Calculated properties

| Compound | Symmetry | System | Method | Remark | Result |
|---|---|---|---|---|---|
| intermetallic TiNb2Mo(110) surface | Fm-3m | 11.3 Å film | hybrid DFT (HSE06) | doubtful: it includes the strain energy of another functional's geometry | surface energy 2.29 J/m² |
| copper indium telluride (CuInTe2) | R3m | neutral In antisite on the Cu site, 28-atom cell | DFT (r2SCAN) | - | density of states within about 0.4 eV of the Fermi level 0.273 states/eV per atom |